Simulation summary

| Compound | Case | Method | Remark | Hole capture barrier from Marcus theory (initial charge state 0) [eV] |
|---|---|---|---|---|
| cubic In2O3 | Li_{In}, In sublattice position coordinated by 6 O atoms, mean separation 2.19 Å, total spin magnetization 1 μB (charge state +1), 0 μB (charge state 0) | DFT-HSE06 | the same atoms are lower as another defect; the carrier changes its orbital on the way; the host also self-traps holes; such barriers missed their lab check, and real ones can be far lower | 0.02 |